* CdZn4Te4S (space group Imm2), interstitial N: r2SCAN+rVV10 binding energy of a single interstitial N atom -3.02 eV, lattice volume expansion due to a single nitrogen interstitial 14.4 Å^3, net cell magnetic moment change ΔM for one added N atom 1 μ_B